compound  symmetry  functional  result
Li1 O1 Se1 Y1  P4/nmm  r²SCAN  theoretical direct gap E<sub>g</sub>^dir 3.24 eV
CmFe<sub>2</sub>AsN  Cmcm  r²SCAN  curium 6d projected DOS at the Fermi energy per eV per curium atom 0.20; curium 5f projected DOS at the Fermi energy per eV per curium atom 0.14; N_3d(E<sub>F</sub>) of Fe in states/(eV·Fe atom) 0.67; N_4s(E<sub>F</sub>) of As in states/(eV·As atom) 0.010; N_4p(E<sub>F</sub>) of As in states/(eV·As atom) 0.092; N_2p(E<sub>F</sub>) of N in states/(eV·N atom) 0.083
Re3Te4Cl  P-1  r2SCAN+rVV10  E_above_hull 0.0 meV/atom; energy of cohesion 4.73 eV per atom; density 9.02 g/cm³; spin-orbit-corrected formation energy per atom -0.278 eV per atom
La3 Mg1  I4/mmm  r²SCAN  optical reflectivity R at 450 nm 66 %; optical reflectivity R at 550 nm 73 %; optical reflectivity R at 633 nm 72 %; optical reflectivity R at 650 nm 72 %
Fe1 O6 Sb1 Y1  P312  r2SCAN+U shifted to the HSE06 gap  theoretical optical absorption onset relative to E<sub>g</sub> 0.14 eV; direct optical absorption onset E<sub>onset</sub> at 10 μm⁻¹ 2.09 eV; direct absorption coefficient at 589 nm 13 per μm; theoretical maximum power conversion efficiency of a 0.5 μm thick solar cell from direct absorption 18.5 %
Ir1 Zn2 Zr1  Pmmn  r²SCAN  L* 78; a* coordinate in CIELAB color space -2; b* 0.00; chroma C* 2
H1 K1 O8 P2 Zn2  P-1  HSE  theoretical energy band gap 6.02 eV
La3 Sb1 Te2  C2/c  HSE  theoretical energy band gap 0.00 eV